According to transition-state theory on rev-vdW-DF2//r2SCAN+rVV10, the reaction Hf(NMe2)4 → C8H23HfN4* + H* (by C-H scission; Hf(NMe2)4 = tetrakis(dimethylamido)hafnium) at a full inhibitor layer of CF3C2H4SH (bound by CF3C2H4SH → C3H4SF3* + ½ H2; 5.7 per nm²), less one molecule per cell, on Ru(0001) (clean surface) (1.57 nm² cell, gas at 10 Pa) (remark: not checked against measurements; a product has no bond to the surface, and might desorb; an unconfirmed saddle; assumes that the H is carried off; the reference layer relaxed to a lower form; with estimated vibrations) has a log10 of the net rate per site in s⁻¹ at 150 °C, ignoring competing reactions of -23.9, a log10 of the net rate per site in s⁻¹ at 250 °C, ignoring competing reactions of -20.6 and a log10 of the net rate per site in s⁻¹ at 350 °C, ignoring competing reactions of -18.3.
At the transition-state theory on optB88-vdW//r2SCAN+rVV10 level, the reaction [C2H3O2]* + HfCp(OMe)3 → OMe* + [C2H3O2]Hf(C5H5)(OMe)2* (HfCp(OMe)3 = (cyclopentadienyl)trimethoxohafnium) at a full inhibitor layer of acetic acid (bound by AcOH → C2H3O2* + ½ H2; 6.7 per nm²) on Cu(111) (clean surface) (1.48 nm² cell, gas at 10 Pa) (remark: not checked against measurements; a higher saddle may lie on the way; a product has no bond to the surface, and might desorb; a surface atom is drawn up, over an unknown barrier; from a constrained structure, not a true saddle; the product can fall back, so it assumes a further step that takes 1 s; with estimated vibrations) shows a log10 of the net rate per site in s⁻¹ at 150 °C, ignoring competing reactions of -28.4, a log10 of the net rate per site in s⁻¹ at 250 °C, ignoring competing reactions of -26.1 and a log10 of the net rate per site in s⁻¹ at 350 °C, ignoring competing reactions of -24.6.
According to transition-state theory on rev-vdW-DF2//r2SCAN+rVV10, the reaction Zr(NMe2)4 → C8H23N4Zr* + H* (by C-H scission; Zr(NMe2)4 = tetrakis(dimethylamido)zirconium) at a full inhibitor layer of butanethiol (bound by BuSH → C4H9S* + ½ H2; 6.1 per nm²), less one molecule per cell, on W(110) (clean surface) (1.48 nm² cell, gas at 10 Pa) (remark: not checked against measurements; from a constrained structure, not a true saddle; the final products' energy is unknown; the reference layer relaxed to a lower form; with estimated vibrations) has a log10 of the net rate per site in s⁻¹ at 150 °C, ignoring competing reactions of -51.2, a log10 of the net rate per site in s⁻¹ at 250 °C, ignoring competing reactions of -42.8 and a log10 of the net rate per site in s⁻¹ at 350 °C, ignoring competing reactions of -37.0.
At the transition-state theory on ωB97M-V//r2SCAN+rVV10 level, the reaction [C2H3O2]* + Mo(MeCp)(CO)2(NO) → [C2H3O2]Mo(MeCp)(CO)(NO)* + CO (Mo(MeCp)(CO)2(NO) = dicarbonyl(methylcyclopentadienyl)(nitrosyl)molybdenum) at a full inhibitor layer of acetic acid (bound by AcOH + OH* → C2H3O2* + H2O; 3.4 per nm²), less one molecule per cell, on amorphous SiO2 surface with an OH density of 4.1 nm⁻² (1.45 nm² cell, gas at 10 Pa) (remark: not checked against measurements; from a constrained structure, not a true saddle; one patch of a glass that a learned potential made; the separated products may be too high; the slab has a lower form; with estimated vibrations) shows a log10 of the net rate per site in s⁻¹ at 150 °C, ignoring competing reactions of -9.0, a log10 of the net rate per site in s⁻¹ at 250 °C, ignoring competing reactions of -7.6 and a log10 of the net rate per site in s⁻¹ at 350 °C, ignoring competing reactions of -6.6.
According to transition-state theory on rev-vdW-DF2//r2SCAN+rVV10, the reaction O-H* + HfCl4 → O-HfCl3* + HCl at a full inhibitor layer of butanethiol (bound by BuSH + OH* → C4H9S* + H2O; 3.8 per nm²), less one molecule per cell, on hydroxylated monoclinic HfO2(-111), with 2.3 terminal OH and 2.3 bridging OH per nm² (1.31 nm² cell, gas at 10 Pa) (remark: not checked against measurements; from a constrained structure, not a true saddle; with estimated vibrations) has a log10 of the net rate per site in s⁻¹ at 150 °C, ignoring competing reactions of 4.1, a log10 of the net rate per site in s⁻¹ at 250 °C, ignoring competing reactions of 4.1 and a log10 of the net rate per site in s⁻¹ at 350 °C, ignoring competing reactions of 4.1.
According to transition-state theory on rev-vdW-DF2//r2SCAN+rVV10, the reaction Hf(MeCp)2Me(OMe) → Hf(MeCp)2Me* + OMe* (Hf(MeCp)2Me(OMe) = methoxo(methyl)bis(methylcyclopentadienyl)hafnium) on clean NiAl (110) facet (0.92 nm² cell, gas at 10 Pa) (remark: this method missed its lab check on sticking probabilities; a lower path may exist; crowded by its periodic images; the product can fall back, so it assumes a further step that takes 1 s; with estimated vibrations) has a log10 of the net rate per site in s⁻¹ at 150 °C, ignoring competing reactions of -12.5, a log10 of the net rate per site in s⁻¹ at 250 °C, ignoring competing reactions of -13.4, a log10 of the net rate per site in s⁻¹ at 350 °C, ignoring competing reactions of -14.0 and a log10 of the net rate per site in s⁻¹ at 450 °C, ignoring competing reactions of -14.4.
At the transition-state theory on rev-vdW-DF2//r2SCAN+rVV10 level, the reaction C4H10O3P* + H2 → BuPO3H2 + H* at a full inhibitor layer of butylphosphonic acid (bound by BuPO3H2 → PC4H10O3* + ½ H2; 5.6 per nm²) on clean TiN (100) facet (1.78 nm² cell, gas at 10 Pa) (remark: r2SCAN+rVV10 missed its lab check on layers' densities and losses; a higher saddle may lie on the way) shows a log10 of the net rate per site in s⁻¹ at 150 °C, ignoring competing reactions of -31.7, a log10 of the net rate per site in s⁻¹ at 250 °C, ignoring competing reactions of -23.6, a log10 of the net rate per site in s⁻¹ at 350 °C, ignoring competing reactions of -19.0 and a log10 of the net rate per site in s⁻¹ at 450 °C, ignoring competing reactions of -16.0.
According to transition-state theory on rev-vdW-DF2//r2SCAN+rVV10, the reaction Ru(chd)(CO)3 → C9H7O3Ru* + H* (by C-H scission; Ru(chd)(CO)3 = tricarbonyl(1,3-cyclohexadiene)ruthenium) on bare Co(0001) (0.84 nm² cell, gas at 10 Pa) (remark: this method missed its lab check on sticking probabilities; a higher saddle may lie on the way; a lower path may exist; assumes that the H is carried off; with estimated vibrations) has a log10 of the net rate per site in s⁻¹ at 150 °C, ignoring competing reactions of 4.2, a log10 of the net rate per site in s⁻¹ at 250 °C, ignoring competing reactions of 4.2, a log10 of the net rate per site in s⁻¹ at 350 °C, ignoring competing reactions of 4.1 and a log10 of the net rate per site in s⁻¹ at 450 °C, ignoring competing reactions of 4.1.